Simulation summary

Q: What does r2SCAN give for the (10-11) surface of Hf3Co8Ga [R-3m]?
A: The surface energy per unit area is 2.36 J/m².

Task: estimate the r²SCAN+rVV10 result for Ta2V3Ge [P63/mmc].
Answer: incompressibility 203 GPa

Q: What does r2SCAN give for YPdAg [Pmma]?
A: The computed electronic band gap is 0.00 eV.

Q: What does r²SCAN+rVV10 give for LaPdIn4 [Cmcm]?
A: The V/N is 23.7 Å³ per atom.